Computed values

| Compound | Symmetry | Case | Method | Average distance d_avg from Ir to the 12 nearest atoms [Å] | Average distance d_avg from Pd to the 12 nearest atoms [Å] |
|---|---|---|---|---|---|
| PdIrCo2Si4 | Pm | 2 + 2 superlattice | PBE | 2.727 | 2.739 |